Calculated properties

Formula; System; Functional; Remark; ε(+1/0) − E_VBM, Si [eV]; Trap depth below the Si conduction band, +1/0 transition [eV]; E(+1/0) − EV, with EV of amorphous Al2O3 [eV]; (+1/0) charge transition level below the CBM of amorphous Al2O3 [eV]
V_O near the Al2O3/Si(001) interface; 6.7 Å into the amorphous Al2O3 from interface 1, the upper (001) face of Si against Al2O3, at a site bonded to 3 Al; DFT-HSE06; "one site in one model; a metastable level; includes a wider rearrangement of the stack; not converged with the cell's size; this method missed its lab check"; 0.44; 0.69; 3.16; 2.28